Q: What does PBEsol give for randomly distributed substitutional Zr on Ti sites in orthorhombic titanium disilicide (Fddd, #70) (6.2 per 100 lattice sites, or 19% of the Ti sites)?
A: The typical Zr–Zr NN distance is 4.25 Å, the typical shortest Zr–Ti distance for each Zr atom is 3.19 Å, the typical shortest Zr–Si distance for each Zr atom is 2.61 Å, the typical Ti–Ti NN distance is 3.20 Å, the typical shortest Ti–Si distance for each Ti atom is 2.54 Å and the typical Si–Si NN distance is 2.52 Å.